tetragonal Ta<sub>4</sub>WMo<sub>2</sub>As<sub>2</sub> in I4/mmm, No. 139
functional: r2SCAN+rVV10
net magnetic moment: 0.00 μB/atom

rhombohedral Cs<sub>5</sub>Li<sub>6</sub>Sc<sub>36</sub>In<sub>27</sub>Te<sub>74</sub> in R3, No. 146
functional: r2SCAN+rVV10
net magnetic moment: 0.00 μB/atom

rhombohedral Ge<sub>5</sub>O(AsO<sub>4</sub>)<sub>6</sub> in R-3c, No. 167
functional: r2SCAN+rVV10
remark: or more
hole mass in the heaviest direction: 50 mₑ

tetragonal Al<sub>4</sub>SnSb<sub>2</sub>Te in I-4, No. 82
functional: r2SCAN+rVV10
net magnetic moment: 0.00 μB/atom